Computed values

Within r²SCAN, Ba$_{2}$Pt$_{2}$Al [C2/c, no. 15] is found to have an ε$_{2}$ at 0.5 eV excluding the intraband (Drude) term of 58, an ε$_{2}$ at 0.75 eV excluding the intraband (Drude) term of 54, an ε$_{2}$ at 1 eV excluding the intraband (Drude) term of 40, an ε$_{2}$ at 1.25 eV excluding the intraband (Drude) term of 28, an ε$_{2}$ at 1.5 eV excluding the intraband (Drude) term of 22 and an ε$_{2}$ at 2 eV excluding the intraband (Drude) term of 14. ScZrGe4 [Amm2] was studied in r²SCAN, where its ω$_{p}$ equals 4.21 eV, its rms Fermi velocity ⟨v_F²⟩^(1/2) equals 6.83 ×10⁵ m/s, its ρλ equals 20.4 ×10⁻¹⁶ Ω m², its minimum plasma frequency equals 2.72 eV, its maximum Drude plasma frequency equals 4.99 eV and its figure of merit ρλ along the optimal transport axis equals 15.4 ×10⁻¹⁶ Ω m². ScNiCu [Cmcm, no. 63] was studied in r²SCAN, where its principal EFG component V$_{zz}$ at the Sc site equals 2.01 ×10²¹ V/m², its EFG asymmetry parameter η at the Sc site equals 0.50, its modulus of the scandium nuclear quadrupole coupling e²Qq/h equals 10.7 MHz, its highest Sc NQR frequency equals 2.23 MHz, its principal EFG component V$_{zz}$ at the Ni site equals 3.79 ×10²¹ V/m² and its EFG asymmetry parameter η at the Ni site equals 0.19. Zr$_{2}$TiSe$_{4}$ [C2/m, no. 12] was studied in r²SCAN, where its V/N equals 22 Å³/atom. Within r²SCAN, ZnSc$_{2}$GeO$_{6}$ [R3, no. 146] is found to have a Pugh ratio (K/G) of 2.17, a longitudinal acoustic velocity of 7.05 km s⁻¹, a S-wave velocity V$_{S}$ of 3.77 km s⁻¹, an average speed of sound of 4.21 km s⁻¹, a Debye temperature T$_{D}$ of 567 K and a κ$_{L}$,min of 1.7 W m⁻¹ K⁻¹. C$_{18}$H$_{10}$F$_{6}$ [P-1, no. 2] was studied in r2SCAN+rVV10, where its CBM effective mass equals 0.66 m0. Ba$_{3}$AlSe$_{4}$Cl [Pnma, no. 62] was studied in r2SCAN+rVV10, where its calculated bandgap energy equals 3.3 eV. Ba2CuOsO6 [I4/mmm] was studied in r2SCAN+U, where its E$_{form}$ equals -2.0 eV atom⁻¹. Within r²SCAN, Ga$_{4}$SiO$_{8}$ [C2/m, no. 12] is found to have an occupation n_2p per O atom of 5.0 and an occupied O 2p band centre relative to the VBM of -2.88 eV. Co$_{3}$Ni$_{2}$Rh [Fddd, no. 70] was studied in r²SCAN, where its Ni magnetic moment equals 0.79 Bohr magnetons and its Rh magnetic moment equals 0.83 Bohr magnetons. CsSbBr$_{6}$ [C2/m, no. 12] was studied in r2SCAN+rVV10, where its first-order pressure coefficient of the electronic gap equals -83.4 meV/GPa, its calculated derivative of the band gap with respect to ln V equals 1.03 eV, its calculated volume deformation potential of the minimum direct band gap equals 0.03 eV and its bulk modulus B equals 12.4 GPa. Within r²SCAN, La$_{6}$AgAl$_{2}$ [Immm, no. 71] is found to have a V/N of 32 Å³/atom.